Calculated properties

HSE06 hybrid DFT gives HgZn3Te3S in No. 8 a formation energy from the elements of -0.54 eV/atom.